* AlNaSi (P4/nmm), neutral oxygen interstitial defect, 24-atom simulation cell: r2SCAN density of states N(E) averaged over approximately E<sub>F</sub> ± 0.4 eV 0.128 states/eV per atom
* C<sub>2</sub>TaZr (R-3m), neutral zirconium-on-tantalum antisite defect, 28-atom simulation cell: optB86b-vdW density of states N(E) averaged over approximately E<sub>F</sub> ± 0.4 eV 0.272 states/eV per atom
* C<sub>5</sub>Ta<sub>8</sub> (R-3m), neutral carbon monovacancy (site 3 of 3), 26-atom simulation cell: r2SCAN density of states N(E) averaged over approximately E<sub>F</sub> ± 0.4 eV 0.475 states/eV per atom
* Au2GaSn2Bi (P-4m2): r2SCAN (remark: doubtful) density of states N(E) averaged over approximately E<sub>F</sub> ± 0.4 eV 0.467 states/eV per atom
* MoWCo4 (F-43m), Mn substituting for Co, 25% Mn: r2SCAN density of states N(E) averaged over approximately E<sub>F</sub> ± 0.4 eV 1.011 states/eV per atom, spin polarisation of the electronic states near the Fermi level -17.95 %, total spin moment per cell 6.09 μB, maximum spin magnetic moment on a single atom 2.281 μB
* CdAuP3 (C2/m): PBE+D3 density of states N(E) averaged over approximately E<sub>F</sub> ± 0.4 eV 0.234 states/eV per atom
* hexagonal pentatitanium trisilicide, germanium atom occupying a silicon lattice site, 8.33% Ge-doped: RPBE density of states N(E) averaged over approximately E<sub>F</sub> ± 0.4 eV 0.682 states/eV per atom
* MoReS<sub>2</sub>Te<sub>2</sub> (Imm2), neutral tellurium self-interstitial, 24-atom simulation cell: TPSS density of states N(E) averaged over approximately E<sub>F</sub> ± 0.4 eV 0.330 states/eV per atom
* Co<sub>2</sub>Ni<sub>2</sub>Si<sub>7</sub>W (R3m), gallium atom occupying a silicon lattice site (next to 1 Co, 3 Ni, 3 Si and 3 W), 4.76% Ga-doped: LDA density of states N(E) averaged over approximately E<sub>F</sub> ± 0.4 eV 0.311 states/eV per atom
* GePd<sub>2</sub> (P31m): PBEsol density of states N(E) averaged over approximately E<sub>F</sub> ± 0.4 eV 0.239 states/eV per atom
* AlCoMo<sub>2</sub> (F-43m): PBE density of states N(E) averaged over approximately E<sub>F</sub> ± 0.4 eV 0.905 states/eV per atom
* vanadium aluminium carbide MAX phase (P6<sub>3</sub>/mmc): vdW-DF-cx density of states N(E) averaged over approximately E<sub>F</sub> ± 0.4 eV 0.546 states/eV per atom
* CaGaSi<sub>3</sub> (Fmm2): PBE density of states N(E) averaged over approximately E<sub>F</sub> ± 0.4 eV 0.318 states/eV per atom
* B<sub>6</sub>CoFe<sub>2</sub>Ni<sub>3</sub> (Amm2): PW91 density of states N(E) averaged over approximately E<sub>F</sub> ± 0.4 eV 0.442 states/eV per atom, spin polarisation of the electronic states near the Fermi level -8.08 %, maximum spin magnetic moment on a single atom 1.184 μB
* Ag<sub>2</sub>Au (P-3m1), indium atom occupying a silver lattice site, 12.5% In-doped: PBE density of states N(E) averaged over approximately E<sub>F</sub> ± 0.4 eV 0.268 states/eV per atom
* Si3GeC2 (C2): vdW-DF-C09 density of states N(E) averaged over approximately E<sub>F</sub> ± 0.4 eV 0.192 states/eV per atom